Simulation summary

Task: estimate the PBE+D3(BJ) result for tetragonal MgSnO2 [I4mm].
Answer: E_form -1.9 eV atom⁻¹

Q: What does r2SCAN+D3(BJ) give for ZnCdGe2O6 [R3]?
A: The calculated band gap is 2.3 eV.